Simulation summary

GGA-PBEsol run on Si3Sb4 in P63/m, no. 176, +3% uniaxial strain along [1-100] (remark: doubtful) finished: DOS near E_F (about ±0.4 eV) = 0.312 states/eV per atom
GGA-PBE run on MgLiP in Pnma, no. 62 finished: shear sound speed (polycrystalline) = 4.235 km/s, Debye temperature from elastic constants = 555.5 K
GLLB-SC run on Na2GeO3 (sodium germanate) in Cmc21, no. 36, +3% biaxial strain in the (001) plane, other dimensions held finished: CBM effective mass = 0.55 mₑ
GGA-PBEsol run on GaAlNSb in Pmm2, no. 25 finished: V/N = 18.3 Å3/atom